Calculated properties

ωB97M-V//ωB97X-D3(BJ) gives the gas-phase dissociative electron attachment e⁻ + SbEtCl2 → SbCl2 + C2H5⁻ (remark: not checked against measurements) a thermochemical threshold energy at 0 K of 2.64 eV.
ωB97M-V//ωB97X-D3(BJ) gives the gas-phase dissociative ionization e⁻ + Cu(acac)(PF3) → Cu(acac) + PF3⁺ + 2 e⁻ (acac: acetylacetonato) (remark: not checked against measurements) a thermochemical threshold energy at 0 K of 12.72 eV.
PBE0-D3(BJ)//ωB97X-D3(BJ) gives the gas-phase dissociative electron attachment e⁻ + InMe(OEt) → In(OEt)⁻ + CH3 (remark: not checked against measurements) a thermochemical threshold energy at 0 K of 0.42 eV.
PBE0-D3(BJ)//ωB97X-D3(BJ) gives the gas-phase ion-pair formation e⁻ + AlMe2(NH3) → AlMe(NH3)⁺ + CH3⁻ + e⁻ (remark: not checked against measurements) a thermochemical threshold energy at 0 K of 8.59 eV.